Computed values

tetragonal Li2 Ra1 S4 Si1 [#121]
functional: PET-MAD-S 1.6 (machine-learned potential)
softest optical mode frequency at q = 0 (negative if unstable): 63.98 1/cm

cubic Au1 Ca2 Pd1 [#225], (110) plane strained biaxially by -1%
functional: MS2
volume per atom: 22.4 Å3/atom

Li2TlPO4 [I-42m]
functional: r²SCAN+D4
remark: doubtful
hole conductivity effective mass (directional harmonic mean): 0.911 m0

rhombohedral Cd3 Mg1 S3 Te1 [#160]
functional: r2SCAN
formation energy per atom: -0.91 eV per atom

wurtzite GaP [P63mc], -2.25% biaxial strain in the (11-20) plane
functional: r2SCAN
(112̄0) out-of-plane strain: 1.344 %

trigonal C4 Si1 Ti2 V1 [#156]
functional: r²SCAN+SOC
formation energy per atom: -0.22 eV per atom

cubic K1 Li1 Rb1 Sb1 [#216]
functional: r2SCAN
volume per atom: 37.4 Å3/atom

cubic Mn2 Nb1 V1 [#225]
functional: r2SCAN
remark: doubtful: a missing or small moment may come from starting with too little spin, or none; without LO-TO splitting
ω_max(Γ): 287 1/cm

rhombohedral Al1 In1 N2 [#166]
functional: PBEsol on HSE06 bands + spin-orbit coupling
spherically averaged electron mobility μn (300 K): 1120 cm²/Vs
basal-plane electron mobility at 300 K: 1072 cm²/Vs
μe along c at 300 K: 1218 cm²/Vs
orientation-averaged mobility of holes at 300 K: 73.81 cm²/Vs
hole drift mobility μp (⊥ c, T = 300 K): 52.24 cm²/Vs
hole mobility along the c axis at 300 K: 117.0 cm²/Vs

trigonal barium arsenide (Ba₃As₂) [#164]
functional: PET-OMAD-S (machine-learned potential)
volume per atom: 36.6 Å3/atom

trigonal Al2 S1 Se3 Tl2 [#156], (0001) plane strained biaxially by -3%
functional: WC
volume per atom: 21.5 Å3/atom

monoclinic Ga1 P1 S2 Se2 [#5]
functional: HSE06
electron effective mass m*: 0.76 m0

beta-BaHfP₂O₈
functional: HSE06
formation energy per atom: -3.00 eV per atom

tetragonal C1 Hf1 Sc2 Sn1 [#123]
functional: PET-OMAD-S (machine-learned potential)
formation energy per atom: -0.77 eV per atom

Co2InB2 [Cmmm]
functional: PET-OMat-S (machine-learned potential)
isotropic shear modulus μ (Hill approximation): 48.80 GPa
E_Hill: 133.2 GPa
highest Gamma-point phonon wavenumber of the calculated cell: 848.5 1/cm
Poisson's ratio νH in the Hill approximation: 0.365
longitudinal sound speed in the polycrystalline material: 5.318 km/s
vt (polycrystal): 2.455 km/s

α-NaFeO2-type SrHfN₂, (0001) plane strained biaxially by +2%
functional: CHGNet 0.3.0 (machine-learned potential)
volume per atom: 14.7 Å3/atom

monoclinic Mo1 Se6 W1 [#12]
functional: PBEsol
volume per atom: 21.5 Å3/atom

monoclinic Hf1 Se1 Te1 [#12], (100) plane strained biaxially by -0.75%
functional: r²SCAN+D3(BJ)
longest Te bond length in the first coordination shell: 2.885 Å
(100) out-of-plane strain: 0.340 %

3R-molybdenum disulfide [#160], -1% strain applied along the [11̄00] axis
functional: LDA
strain energy: 1.240 meV per atom
uniaxial stress (tension positive): -2.365 GPa

tetragonal Ag1 Cd1 F1 Se1 [#129], keeping the AgPbSeF lattice
functional: PBEsol
electronic density of states near the Fermi level (within about 0.2 eV): 0.158 states/eV per atom

orthorhombic Cs1 Rb1 Te2 [#26], +2% (001) biaxial strain, out-of-plane dimension fixed
functional: HSE06
mean nearest-neighbor separation: 3.291 Å
d_min(Rb–first shell): 3.698 Å
longest Rb bond length in the first coordination shell: 4.497 Å

BaZn5 [P6/mmm]
functional: PBEsol
density: 6.360 g cm⁻³
mean nearest-neighbor separation: 2.696 Å
lattice parameter a: 4.271 Å
c-axis length: 7.672 Å
average distance from the Zn site to the atoms in its nearest-neighbour shell: 2.695 Å

CoNiCuSn2 [P3m1], -1% biaxial strain in the (11-20) plane
functional: HISS
electronic density of states near the Fermi level (within about 0.2 eV): 0.341 states/eV per atom
strain energy: 2.393 meV per atom
average in-plane normal stress (+ tensile, − compressive): -2.586 GPa

tetragonal Cr1 Se2 V1 [#115]
functional: MS-B86bl
remark: doubtful: it includes the strain energy of another functional's geometry
formation energy per atom: -0.42 eV per atom